According to DD-PBE0 on HSE06 geometries, a Co interstitial defect paired with C at a substitutional site in diamond cubic Si (charge 0, spin 1/2, about C2v symmetry, nucleus: Co with 9 Si at 2.34 to 2.66 Å, part of the defect and with the most spin) has a spin density integrated over the atom's Voronoi cell of 0.927 electrons.

According to HSE06 + one-dimensional multiphonon theory, a W-for-Hf substitution in ordered Hf0.5Zr0.5O2 [Pc] (total magnetization (μB): 1 for q = +1, 2 for q = 0) (remark: other routes probably dominate; such values missed their lab check badly, and real capture can be far faster) has a direct nonradiative multiphonon electron capture cross section at T = 300 K, initial charge state +1 of 6.1e-19 cm², a direct nonradiative multiphonon electron capture cross section at T = 150 K, initial charge state +1 of 4.2e-19 cm², a direct nonradiative multiphonon electron capture cross section at T = 450 K, initial charge state +1 of 1.4e-18 cm², an electron capture coefficient Cn at 300 K by direct multiphonon capture, initial charge state +1 of 5.3e-12 cm³/s and a thermal activation energy of σn near 300 K, electron capture at q = +1 of 0.04 eV.